First-principles data

r²SCAN run on Ti₅Rh₆Ge [#10] finished: resistivity times mean free path along worst axis = 49.9 ×10⁻¹⁶ Ω m²
r²SCAN run on Fe2P-type Mn₂P [#189] finished: resistivity times mean free path along worst axis = 23.0 ×10⁻¹⁶ Ω m², spin polarisation of current = -1 %
r²SCAN run on La₃Pd₂Au [#167] finished: resistivity times mean free path along worst axis = 29.5 ×10⁻¹⁶ Ω m²
r²SCAN run on Sc₂TiCo₂ [#15] finished: resistivity times mean free path along worst axis = 23.5 ×10⁻¹⁶ Ω m²
r²SCAN run on ErFe₂B₂ [#139] finished: resistivity times mean free path along worst axis = 16.7 ×10⁻¹⁶ Ω m², spin polarisation of current = 62 %
r²SCAN run on CaMg₁₁Zn [#12] finished: resistivity times mean free path along worst axis = 18.0 ×10⁻¹⁶ Ω m²
r²SCAN run on Mg₄Au₃Ge [#123] finished: resistivity times mean free path along worst axis = 11.8 ×10⁻¹⁶ Ω m²
r²SCAN run on Li3WRh4 [I4/mmm] finished: resistivity times mean free path along worst axis = 16.4 ×10⁻¹⁶ Ω m²
r²SCAN run on La2PdZn3Ge4 [P-4m2] finished: resistivity times mean free path along worst axis = 52.9 ×10⁻¹⁶ Ω m²
r²SCAN run on LaNi₃GaB [#191] finished: resistivity times mean free path along worst axis = 21.8 ×10⁻¹⁶ Ω m²
r²SCAN run on BaCuAgSn2 [I-4m2] finished: resistivity times mean free path along worst axis = 17.4 ×10⁻¹⁶ Ω m²
r²SCAN run on PtCuAg2 [P4mm] finished: resistivity times mean free path along worst axis = 12.5 ×10⁻¹⁶ Ω m²
r²SCAN run on La2Pd4Au2Ge [I4/mmm] finished: resistivity times mean free path along worst axis = 20.7 ×10⁻¹⁶ Ω m²
r²SCAN run on DyMo₆S₈ Chevrel phase finished: resistivity times mean free path along worst axis = 98.1 ×10⁻¹⁶ Ω m²
r²SCAN run on La₅Zn₄Ga [#123] finished: resistivity times mean free path along worst axis = 25.5 ×10⁻¹⁶ Ω m², spin polarisation of current = -6 %
r²SCAN run on NiCu₅Zn [#8] finished: resistivity times mean free path along worst axis = 7.92 ×10⁻¹⁶ Ω m²